First-principles data

* AlBNAs (P3m1, #156): DFT-LDA bulk modulus B 156 GPa